When amorphous S$_{0.8}$Si$_{0.13}$Ge$_{0.07}$ is calculated with r2SCAN+D3 (remark: a learned potential made the glass), the formation energy is -0.275 eV per atom.
When amorphous S$_{0.75}$Si$_{0.2}$As$_{0.05}$ is calculated with r2SCAN+D3 (remark: a learned potential made the glass), the formation energy is -0.382 eV per atom.